First-principles data

## tetragonal TiPt6Pd (P4/mmm)
HISS results
theoretical VBM–CBM gap: 0.00 eV

## Hf2PdIn (P4/mmm), on the lattice of Hf2CuIn
WC results
average DOS within approximately ±0.2 eV of the Fermi level: 0.754 states/eV per atom
average band velocity magnitude at E_F: 3.951 10⁵ m/s